Simulation summary

RPA@r2SCAN gives PtAu5 (P-62m) (remark: doubtful: it includes the strain energy of another functional's geometry) an energy of formation of 0.02 eV per atom. r2SCAN meta-GGA predicts that Mg2ZrPbO6 (R3) has an energy of formation of -2.63 eV per atom.